r2SCAN ΔSCF gives a Zn atom (neighbours O at 2.01, 2.08, 2.11, 2.13, 2.18 and 2.43 Å; nearest metal Ga at 2.77 Å; 3.75 Å from the defect) at an O vacancy (charge +2; the missing O was bonded to 3 In; nearest metals In at 2.5 Å, In at 2.6 Å, In at 3.0 Å, Zn at 3.2 Å and Zn at 3.4 Å) in a-InGaZnO (In:Ga:Zn = 3:1:2) (remark: not checked against measurements; a learned potential made the glass; without the cell's charged background, about 0.2 eV higher per unit of positive charge) a Zn 2p BE shift vs. mean Zn BE of the defect-free film of -0.11 eV. r2SCAN+rVV10 gives Bi_4 cluster on hydroxylated α-Al2O3(0001) with 15.3 bridging OH groups per nm² (putative global minimum, unreacted with the surface) (remark: this method missed its lab check) an energy per atom to break the cluster up completely into isolated adatoms on the surface of 1.86 eV, an E_(N−1) + E1 − EN (adsorbed clusters and isolated adatom) of 2.97 eV, an average energy per atom needed to remove all atoms of the cluster from the surface to vacuum as free atoms of 2.15 eV and a splitting energy into 2-atom + 2-atom adsorbed clusters of 2.89 eV.